First-principles data

When Ti5Nb2C3N4 (R3m) is calculated with DFT-PBE, the volume per atom is 10.2 Å³ per atom.

We ran DFT-PBE on the gallium tantalum selenide GaTaSe4 (Cmmm) (on the lattice of CrTaSe4) and found that its avg. NN distance r_NN is 2.510 Å and its ⟨d_NN⟩ (Ga site, 6-fold coordination) is 2.530 Å.